Simulation summary

Compound  Space group  Theory  Result
C8H8HgN4S2  Fdd2  r²SCAN+rVV10  elastic stiffness C44 4.6 GPa; elastic stiffness C55 2.8 GPa; elastic stiffness C66 6.9 GPa
CuMoC₂O₄NH₅  No. 2  DFT-r2SCAN  elastic stiffness C24 -8.4 GPa; elastic stiffness C25 -4.2 GPa; elastic stiffness C26 -20.5 GPa; elastic stiffness C34 -8.1 GPa; elastic stiffness C35 -10.2 GPa; elastic stiffness C36 -7.8 GPa
ScCuSrTe₂Se  No. 63  r²SCAN+rVV10  elastic stiffness C44 28.4 GPa; elastic stiffness C55 28.2 GPa; elastic stiffness C66 40.8 GPa
CdSrP₄O₁₂  No. 14  DFT-r2SCAN  elastic stiffness C11 124 GPa; elastic stiffness C12 26.0 GPa; elastic stiffness C13 27.8 GPa; elastic stiffness C22 85.6 GPa; elastic stiffness C23 39.1 GPa; elastic stiffness C33 78.2 GPa